Simulation summary

Task: estimate the r2SCAN result for Ni3Si in I4/mmm.
Answer: bulk modulus 238 GPa